Computed values

## orthorhombic BeCd$_3$O$_4$ (#31)
r²SCAN shifted to the HSE06 gap results
refractive index at 589 nm (along a): 2.29
refractive index at 589 nm (along b): 2.41
refractive index at 589 nm (along c): 2.43

## rhombohedral Cl$_{18}$In$_2$Nb$_6$V (#148)
r²SCAN+U shifted to the HSE06 gap results
refractive index at 589 nm (across c): 2.18
refractive index at 589 nm (along c): 2.23

## monoclinic AgMnO$_8$S$_2$ (#12)
r²SCAN+U shifted to the HSE06 gap results
refractive index at 589 nm (at 12° from b): 1.96
refractive index at 589 nm (at 42° from c): 2.85
refractive index at 589 nm (at 39° from a): 3.76

## orthorhombic KNa$_2$O$_7$Pu$_2$ (#63)
r²SCAN shifted to the HSE06 gap results
refractive index at 589 nm (along a): 2.74
refractive index at 589 nm (along b): 2.20
refractive index at 589 nm (along c): 2.55